First-principles data

When ordered Zn0.25Cd0.75Sb2 (P1, no. 1) is calculated with PBEsol+D3(BJ) (remark: doubtful: it includes the strain energy of another functional's geometry), the energy of mixing from ZnSb2 and CdSb2 in the Pna21 structure is 4.489 meV/atom.